bond scission of adsorbed CH3CH2C(O)CHCCHCHCH that gives CH3CHC(O)CHCCHCHCH* and H* on ruthenium (0001) | harmonic transition-state theory on rev-vdW-DF2 (remark: this method missed its lab check on barriers) | log10(kf/s⁻¹) at 200 °C: 11.8 | log10(kf/s⁻¹) at 300 °C: 11.9 | log10(kf/s⁻¹) at 400 °C: 12.0 | log10 of the backward rate constant in site⁻¹ s⁻¹ at 300 °C and unit coverages: 6.5
elementary step cyclo[C(CH2CH3)(O)CHCCHCH]* → cyclo[C(CH2CH3)(O)CCCHCH]* + H* on the Rh(211) surface | harmonic transition-state theory on RPBE//rev-vdW-DF2 | log10(kf/s⁻¹) at 200 °C: 10.2 | log10(kf/s⁻¹) at 300 °C: 10.8 | log10(kf/s⁻¹) at 400 °C: 11.3 | log10 of the backward rate constant in site⁻¹ s⁻¹ at 300 °C and unit coverages: 7.6
surface reaction IrCl(CO)_ads → IrCl_ads + CO_ads over Ir(111) | harmonic transition-state theory on rev-vdW-DF2 (remark: this method missed its lab check on barriers) | log10(kf/s⁻¹) at 200 °C: 9.0 | log10(kf/s⁻¹) at 300 °C: 9.8 | log10(kf/s⁻¹) at 400 °C: 10.3 | log10 of the backward rate constant in site⁻¹ s⁻¹ at 300 °C and unit coverages: 6.6
surface step C2H5* + O* → C2H4* + OH* on the (321) face of molybdenum | harmonic transition-state theory on rev-vdW-DF2 (remark: this method missed its lab check on barriers) | base-10 logarithm of the per-site forward rate constant in s⁻¹ at 200 °C and unit coverages: -0.5 | base-10 logarithm of the per-site forward rate constant in s⁻¹ at 300 °C and unit coverages: 1.8 | base-10 logarithm of the per-site forward rate constant in s⁻¹ at 400 °C and unit coverages: 3.4 | log10 of the backward rate constant in site⁻¹ s⁻¹ at 300 °C and unit coverages: 5.0
*SiClN(CH3)2 → *N(CH3)2 + *SiCl on the Si-terminated (111) facet of CoSi2 | harmonic transition-state theory on RPBE//rev-vdW-DF2 | log10(kf/s⁻¹) at 200 °C: 9.7 | log10(kf/s⁻¹) at 300 °C: 10.3 | log10(kf/s⁻¹) at 400 °C: 10.7 | log10 of the backward rate constant in site⁻¹ s⁻¹ at 300 °C and unit coverages: 10.0
reaction Cu(hfac)2* → Cu(hfac)* + hfac* on Al-terminated θ-CuAl2(001) precovered with 0.5 hfac per nm², 1.83 nm² cell, hfac: hexafluoroacetylacetonate | harmonic transition-state theory on r²SCAN+rVV10//rev-vdW-DF2 (remark: the same calculation in rev-vdW-DF2 missed its lab check on clean surfaces' barriers; an adsorbed state may be short-lived; it may split as it lands; the surface itself rearranges; no saddle was found on the path; may be too fast, as any rise to the separated fragments isn't counted) | log10(kf/s⁻¹) at 200 °C: 12.7 | log10(kf/s⁻¹) at 300 °C: 12.9 | log10(kf/s⁻¹) at 400 °C: 13.0
elementary step cyclo[CH(SiH3)CHCHCHCH]* → cyclo[CH(SiH2)CHCHCHCH]* + H* over Si-terminated PtSi(011) (lattice parameters b < a < c) | harmonic transition-state theory on rev-vdW-DF2 (remark: this method missed its lab check on barriers; DFT didn't follow the whole path) | log10(kf/s⁻¹) at 200 °C: 7.4 | log10(kf/s⁻¹) at 300 °C: 8.1 | log10(kf/s⁻¹) at 400 °C: 8.7 | log10 of the backward rate constant in site⁻¹ s⁻¹ at 300 °C and unit coverages: 1.0 | log10 of the reaction probability per gas-surface collision at 300 °C: 0.0